Calculated properties

hybrid DFT (HSE06) run on monoclinic HfO2 in P21/c, Sn on Hf's site next to interstitial N, charge +2, spin 1/2, about C1 symmetry, nucleus: O with 1 N at 1.37 Å and 3 Hf at 2.24 to 2.41 Å, 1.37 Å from the atom with the most spin finished: smallest-magnitude principal value of the ¹⁷O hyperfine tensor = 5.83 MHz, ¹⁷O A-tensor eigenvalue of intermediate magnitude = 8.31 MHz, oxygen-17 hyperfine interaction tensor eigenvalue farthest from zero = -55.1 MHz, core spin-polarisation contribution to A_iso(¹⁷O) = 14.6 MHz